First-principles data

With rev-vdW-DF2, we obtain for an adlayer of acac on Al-terminated θ-CuAl2(001) (1.46 nm² cell, acac: acetylacetonate) (remark: the surface itself rearranges; a forced packing, past saturation) an eΦ at an adsorbate coverage of 4.8 per nm² of 2.39 eV, an eΦ at an adsorbate coverage of 5.5 per nm² of 2.76 eV and a mean net charge per adsorbate from Bader analysis, coverage 5.5 per nm² of -1.34 e. With rev-vdW-DF2, we obtain for an adlayer of acac on Si-terminated CoSi2(111) (1.49 nm² cell, acac: acetylacetonate) an eΦ at an adsorbate coverage of 2.7 per nm² of 2.97 eV, a mean net charge per adsorbate from Bader analysis, coverage 2.7 per nm² of -1.16 e, an eΦ at an adsorbate coverage of 3.4 per nm² of 2.62 eV and a mean net charge per adsorbate from Bader analysis, coverage 3.4 per nm² of -1.16 e. Calculations on Mo(110), with half a layer of O in threefold hollows (2×1), after adsorbing 10.7 F per nm² (1.12 nm² cell) with rev-vdW-DF2//r²SCAN+rVV10 (remark: a rebuilt layer, which a real surface needn't reach; r2SCAN+rVV10 missed its lab check on level shifts) yield an electronic work function of 6.13 eV and a change in work function from the unmodified surface of 0.81 eV. With RPBE on rescaled r²SCAN geometries, we obtain for a freestanding 0.72 nm thick membrane with (110) surface orientation, made of Al3Sc (Pm-3m) (5 atomic layers, both faces Al-terminated, with 4.2 F atoms/nm² adsorbed in an ordered layer on the top face) (remark: this method missed its lab check on elements' work functions) an average work function of the top and bottom surfaces of 3.97 eV. With rev-vdW-DF2, we obtain for tetragonal WSi2(112) slab with Si termination and a (CH3)3CN adsorbate layer (1.66 nm² cell) (remark: lies above a mixture of thinner and denser layers in rev-vdW-DF2) an eΦ at an adsorbate coverage of 3.0 per nm² of 3.27 eV and a mean net charge per adsorbate from Bader analysis, coverage 3.0 per nm² of -1.42 e. Calculations on a freestanding NW (wire axis ∥ [111], D = 0.77 nm) of Au (Fm-3m) (19 atoms per repeat) with RPBE on rescaled r²SCAN geometries (remark: this method missed its lab check on elements' work functions; partly reconstructed from the ideal cut) yield an electron work function of 4.86 eV. With r²SCAN+rVV10, we obtain for pseudomorphic V on Rh(111) (1 monolayer) (remark: the slab's magnetism may be an artefact) a work function, φ of 4.41 eV, a closest film–substrate contact to Rh, first film layer of 2.54 Å, a first-layer Bader charge per atom of 0.44 e, a top-layer spin magnetic moment per atom (Hirshfeld, absolute value) of 1.22 μB and a d-band center (εd) of the topmost layer relative to EF of 0.39 eV. Calculations on the Cu(111) surface carrying 4.6 adsorbed iodine atoms per nm², with no termination before adsorption (0.66 nm² cell) with rev-vdW-DF2//r²SCAN+rVV10 (remark: r2SCAN+rVV10 missed its lab check on level shifts) yield an electronic work function of 4.77 eV and a change in work function from the unmodified surface of -0.29 eV. With DFT (r2SCAN), we obtain for a freestanding NW (wire axis ∥ [100], D = 0.83 nm) of IrAl (Pm-3m) (12 atoms per repeat, as Al6Ir6) (remark: this method missed its lab check on elements' work functions) an electron work function of 4.49 eV. With PBEsol on rescaled r²SCAN geometries, we obtain for a freestanding 0.66 nm thick membrane with (100) surface orientation, made of CoSi (P213) (12 atomic layers, both faces Co/Si-terminated and cut 0.87 Å above the next Co/Si layer) (remark: this method missed its lab check on elements' work functions) an electron work function of 4.65 eV. With rev-vdW-DF2, we obtain for an adsorbed SiF layer on the Si-terminated (021) surface of C49-phase TiSi2 (lattice constants a < c < b) (1.36 nm² cell) (remark: the surface itself rearranges) an eΦ at an adsorbate coverage of 5.9 per nm² of 6.00 eV, a mean net charge per adsorbate from Bader analysis, coverage 5.9 per nm² of -0.20 e, an eΦ at an adsorbate coverage of 7.4 per nm² of 6.11 eV, a mean net charge per adsorbate from Bader analysis, coverage 7.4 per nm² of -0.17 e, an eΦ at an adsorbate coverage of 9.6 per nm² of 6.42 eV and a mean net charge per adsorbate from Bader analysis, coverage 9.6 per nm² of -0.13 e. Calculations on an adlayer of Cp on Ru(0001) (1.59 nm² cell) with rev-vdW-DF2 yield an eΦ at an adsorbate coverage of 2.5 per nm² of 3.75 eV, a mean net charge per adsorbate from Bader analysis, coverage 2.5 per nm² of -0.45 e, an eΦ at an adsorbate coverage of 3.1 per nm² of 3.62 eV, a mean net charge per adsorbate from Bader analysis, coverage 3.1 per nm² of -0.48 e, an eΦ at an adsorbate coverage of 4.4 per nm² of 4.04 eV and a mean net charge per adsorbate from Bader analysis, coverage 4.4 per nm² of -0.42 e. With rev-vdW-DF2, we obtain for an adlayer of MoCp on Si-terminated Mo3Si(110) (2.03 nm² cell) (remark: a forced packing, past saturation) an eΦ at an adsorbate coverage of 4.4 per nm² of 3.53 eV, a mean net charge per adsorbate from Bader analysis, coverage 4.4 per nm² of 0.11 e, an eΦ at an adsorbate coverage of 5.9 per nm² of 3.67 eV and a mean net charge per adsorbate from Bader analysis, coverage 5.9 per nm² of 0.07 e. With rev-vdW-DF2, we obtain for an adlayer of C6H6 on Al-terminated γ-TiAl(110) (1.83 nm² cell) an eΦ at an adsorbate coverage of 2.2 per nm² of 3.87 eV, a mean net charge per adsorbate from Bader analysis, coverage 2.2 per nm² of -0.06 e, an eΦ at an adsorbate coverage of 2.7 per nm² of 3.82 eV and a mean net charge per adsorbate from Bader analysis, coverage 2.7 per nm² of -0.05 e. Calculations on Ir single atom on defective free-standing graphene with one C vacancy (where it lands, in a periodic sheet of 71 atoms) with r²SCAN+rVV10 yield a work function of the atom-bearing side of 4.02 eV. With PBEsol on rescaled r²SCAN geometries, we obtain for a freestanding NW (wire axis ∥ [111], D = 0.81 nm) of Ir (Fm-3m) (24 atoms per repeat) (remark: this method missed its lab check on elements' work functions) an electron work function of 5.07 eV.